Calculations on Tb2CoGa8 (P4/mmm) with r2SCAN yield a compression modulus of 87 GPa.
With r2SCAN, we obtain for Zr2CuSi2 (C2/m) a compression modulus of 153 GPa.
With r2SCAN, we obtain for Pd4PtAg5 (P-1) a compression modulus of 146 GPa.
Calculations on Ti4FeCo3 (P4/mmm) with r2SCAN yield a compression modulus of 154 GPa.
With r2SCAN, we obtain for La3InO6 (Cmc2_1) a compression modulus of 119 GPa.
Calculations on C10H7BF2N2O2 (P-1) with r2SCAN+rVV10 yield a compression modulus of 13 GPa.
Calculations on RbSb(AsO4)2 (P-3) with r2SCAN yield a compression modulus of 27 GPa.
Calculations on Sr2Pd2Ge (Fdd2) with r2SCAN yield a compression modulus of 57 GPa.
With r2SCAN+rVV10, we obtain for La8P3SeS4 (R-3m) a compression modulus of 82 GPa.
Calculations on BaCoAl6 (P4/mmm) with r2SCAN yield a compression modulus of 74 GPa.
With r2SCAN, we obtain for Ca2Ni3GaGe4 (P-4m2) a compression modulus of 99 GPa.
Calculations on half-Heusler CePtBi with r2SCAN+rVV10 yield a compression modulus of 91 GPa.
Calculations on Pd4SnSe8 (F-43m) with r2SCAN yield a compression modulus of 46 GPa.
Calculations on ScFe4Ga4Al4 (I4/mmm) with r2SCAN yield a compression modulus of 106 GPa.
With r2SCAN, we obtain for alpha-Na2MgPb a compression modulus of 23 GPa.
Calculations on MgV3Ru4 (P4/mmm) with r2SCAN yield a compression modulus of 197 GPa.
Calculations on Sm2EuBeO5 (P2_1/c) with r2SCAN yield a compression modulus of 154 GPa.
With r2SCAN+rVV10, we obtain for Ba2Ca2BiPO (I4mm) a compression modulus of 47 GPa.
Calculations on ScAu4Al3 (R-3m) with r2SCAN yield a compression modulus of 118 GPa.
Calculations on Sc5Ge2Te2 (Cmce) with r2SCAN yield a compression modulus of 71 GPa.
With r2SCAN, we obtain for SrGe (Cmcm) a compression modulus of 42 GPa.
Calculations on TaIr (Pmma) with r2SCAN yield a compression modulus of 292 GPa.
Calculations on Ba3P3N7 (P2/c) with r2SCAN yield a compression modulus of 96 GPa.
Calculations on BaAg6Sn2 (P4/mmm) with r2SCAN yield a compression modulus of 64 GPa.
Calculations on Sr2NF (R-3m) with r2SCAN yield a compression modulus of 61 GPa.
With r2SCAN, we obtain for WCr2 (Fd-3m) a compression modulus of 296 GPa.
Calculations on PtInSn (F-43m) with r2SCAN yield a compression modulus of 108 GPa.
Calculations on C4H7LiO2 (P21/c) with r2SCAN+rVV10 yield a compression modulus of 14 GPa.
Calculations on Cu2Au2Ga (C2/c) with r2SCAN yield a compression modulus of 142 GPa.
Calculations on YPtGe2 (Immm) with r2SCAN yield a compression modulus of 123 GPa.
With r2SCAN, we obtain for La11Ni4Ge6 (C2/m) a compression modulus of 59 GPa.
With r2SCAN, we obtain for TiTa3Nb2 (Cmmm) a compression modulus of 169 GPa.